Computed values

Calculations on SiO2 (P6322) (biaxial ε∥ = +1.2%, (0001) plane) with GGA-PBEsol yield an electron effective mass m* of 0.57 m_e. In experiments on SiO2 (amorphous), the electron mass is 0.5 m_e (film, tunnelling effective mass, thermally grown thin oxide, Fowler-Nordheim tunnelling).

With DFT-LDA, we obtain for RuAgO3 (Fd-3m) (+0.5% uniaxial strain along [111]) an a of 9.894 Å, a theoretical density of 7.048 g cm⁻³, an average nearest-neighbor distance of 2.012 Å, a shortest center-to-vertex distance in the Ru coordination polyhedron of 1.900 Å, a longest Ru bond length in the first coordination shell of 1.907 Å and an average transverse strain of -0.143 %.